Calculated properties

otherwise clean (110)-oriented InSb surface, reaction PH3(g) + Cl* → PH2* + HCl(g) (exchange with a surface group; the molecule's H atom bonds to the surface group's Cl atom, and the rest of the molecule stays on the surface) at a surface In atom, H* on an Sb next to the site, 1.80 nm² cell by r2SCAN+rVV10 (remark: the saddle may be that of another motion) → transition-state interatomic distance of the H–Cl bond made in the reaction 1.32 Å, TS bond length of the P–H bond that is cleaved 2.98 Å, TS bond length of the In–Cl bond that is cleaved 2.91 Å, lower bound on the imaginary frequency of the transition state 234 1/cm
TiSi (titanium monosilicide) (Pnma), Li diffusion via vacancies, Si-site substitution plus Si vacancy, b < c < a cell convention by optB86b-vdW on r2SCAN geometries (remark: the same calculation in r2SCAN missed its lab check) → E_a for diffusion at constant c_v 2.34 eV
adsorbate-free Au(111) surface, ordered monolayer of the carboxylic acid C7H6O2 (R-COOH → RCOO* + ½ H2, R = phenyl) by r2SCAN+rVV10 on rev-vdW-DF2 geometries (remark: not checked against measurements; without the herringbone reconstruction; a small difference, which magnifies errors) → energy change per molecule added on taking the packing density from 3.43 to 3.92 per nm² (negative if energy is released) -0.8 eV, energy change per molecule added on taking the packing density from 3.92 to 4.58 per nm² (negative if energy is released) -0.9 eV
W (tungsten) (Im-3m), step running along [0-11] that results from misorientation towards (100) on the (211) surface, obtained from the unreconstructed stepped (12 5 5) surface with single-layer steps and 15.5 Å terraces by r2SCAN+rVV10 on rescaled PBEsol geometries (remark: run without spin, though a magnetic state lies lower; such dipoles came out smaller than the few measured ones) → step dipole per period along the edge (positive values lower the work function) 0.243 D
WC (tungsten carbide) (P-6m2), Ar interstitial defect (Ar_i), lowest-energy site, Ar kicks out C and occupies its site, Ar coordinated by 6 W and 9 C, host C displaced off-lattice by r2SCAN meta-GGA (remark: rough, from a coarse k-mesh) → relaxation volume ΔV_rel 18.1 Å3
amorphous InGaZnO4 with 6.9 OH/nm², band of the O-H stretch of OH bonded to Ga (one mode per cell) at the reacting site before the step O-H* + SiMe3(NMe2) → O-SiMe3* + HNMe2, lateral cell size 1.2 nm² by rev-vdW-DF2 (remark: not checked against measurements; one small patch, and a learned potential made the glass) → per-cell infrared absorption intensity for light polarized normal to the surface 3.9 km/mol
cleavage of the Ge–Si bond by aqueous HF2⁻ in the Ge(SiH3)(OH)2-SiH3 cluster model of SiGe, 6 added explicit waters, c(etchant) = 1 mol/L, along the associative path by LC-ωPBE-D3(BJ)/SMD//B3LYP-D4 (remark: this method missed its lab check; no saddle was found, so a constrained structure stands in for it) → Gibbs free energy of the first transition state (Ge-F bond formation) relative to the separated reactants at 25 °C 61.5 kJ/mol
bare Ti(0001), O atom (in OH; bonded to H, and to 3 Ti of the surface) of the adsorbed product of the step H2O → OH* + H* (H2O dissociates at a bond to H), coverage 0.84 per nm² by RPBE ΔSCF on r2SCAN+rVV10 geometries (remark: its lab check passed, but had no case like this; the product may have lower forms) → E_B(O 1s) (E_F = 0, calibrated to one experimental line) 532.71 eV
a-InGaO (In:Ga = 1:5), In atom (bonded to 6 O; 2.92 Å from the defect) at interstitial H (charge +1; as a hydroxyl; nearest metals Ga at 2.5 Å, Ga at 2.6 Å, In at 2.8 Å, Ga at 2.8 Å and In at 2.9 Å) by r2SCAN meta-GGA (remark: such values missed their lab check, which had only other elements; a learned potential made the glass) → ¹¹⁵In C_Q -262 MHz, η (EFG) 0.66
reaction AlH3(N(CH3)3)* → AlH2(N(CH3)3)* + H* on Al-terminated RuAl(100) precovered with 2.5 Me-amd per nm², 1.61 nm² cell, Me-amd: N,N'-dimethylacetamidinate by RPBE//rev-vdW-DF2 (remark: any barrier to entering the layer is left out) → E_TS − E(gas-phase reactant) 0.95 eV
clean surface of HfO2 in the amorphous phase, surface O atom (bonded to H and 2 Hf; 0.5 Å below the adsorbate-free surface's top heavy atom) beside reacted HCl (split into Cl (on Hf) and H (on O)), at a coverage of 0.84/nm² by HSE06 ΔSCF on r2SCAN+rVV10 geometries (remark: its lab check passed, but had no case like this; one small patch, and a learned potential made the glass; other products may be lower) → O 1s binding energy (referenced to the vacuum level of the adsorbate-free surface, calibrated to one measured line) 537.23 eV, ΔBE(O 1s) vs. the substrate peak 1.61 eV
N_O point defect in a-HfO2 sandwiched by Pt(111) contacts, amorphous HfO2 region, 8.9 Å away from the last atomic plane of the electrode at interface 1, bonded to 4×Hf, 9.9×10¹³ cm⁻² by LAK (remark: one site in one model; includes a wider rearrangement of the stack; includes a false magnetism of the electrode; not checked against measurements) → formation energy at the metal gate Fermi level, chemical potentials from N2 and O2 molecules 4.79 eV
CoCp(CO)2 adsorbed on fluorinated monoclinic ZrO2(-111), with 18.0 F per nm², coverage 0.75 per nm², intact by HSE06-D3//r2SCAN+rVV10 (remark: not checked against measurements; the surface is metastable, as it has a lower form; a bond of the surface opens) → adsorption energy, negative when adsorption is favourable -0.94 eV
amorphous Ga-Zn oxide (Ga:Zn = 1:1), O atom (bonded to 1 Ga and 3 Zn; 3.36 Å from the defect) at an O vacancy holding two H (charge +2; as one H on metal and a hydroxyl; the missing O was bonded to 1 Ga and 2 Zn; nearest metals Ga at 1.7 Å, Zn at 2.1 Å, Zn at 2.1 Å, Zn at 2.9 Å and Zn at 3.8 Å) by r2SCAN meta-GGA (remark: not checked against measurements; a learned potential made the glass; without the cell's charged background, about 0.2 eV higher per unit of positive charge; with the core hole its sign may differ) → ΔE_B(O 1s, initial state) with respect to the pristine-film O average 0.54 eV, O 1s BE shift (initial state only, same atom, defective minus pristine) 0.39 eV
Pt (platinum) (Fm-3m), step running along the [010] direction on the (100) facet, vicinal (501), 9.8 Å terraces, step height 1 ML, no reconstruction, Pt site with CN = 6 for r_cut = 3.32 Å by GGA-PBEsol → outward relaxation perpendicular to the vicinal surface relative to the bulk-terminated position -0.20 Å, average relative bond-length change Δd/d_bulk -3.6 %, ε_d − E_F (occupied states only) -2.50 eV
fourth transition state in the aqueous oxidation of the Ge-Si bond of Ge(SiH3)(OH)2-SiH3 (a cluster model of SiGe) by H2O2, 6 further explicit waters, etchant at 1 mol/L, multistep oxidation; at this point: Ge-O forms, O-O breaks and 2 H transfers by ωB97M-V/SMD//B3LYP-D4 → WBI(Ge–Si_leaving) 0.35, IAO-derived charge of the germanium center 0.58 e, intrinsic atomic orbital (IAO) charge of the departing silicon 0.86 e, Wiberg bond index (WBI) for the incipient Ge–O bond 0.13